First-principles data

We ran DFT (PBEsol) on the neutral O vacancy (site 3 of 3) in monoclinic NaLa₂IrO₆ (space group P2₁/c) (supercell of 40 atoms) and found that its near-Fermi-level density of states (DOS, window half-width ≈ 0.4 eV) is 0.439 states/eV per atom, its spin polarization near the Fermi level is -51.85 %, its total magnetic moment per cell is 5.997 Bohr magnetons and its maximum spin magnetic moment on a single atom is 0.791 Bohr magnetons.
We ran HSE06+D3(BJ) on HfTeHI (space group R3m) and found that its conduction-band effective mass is 0.49 m0.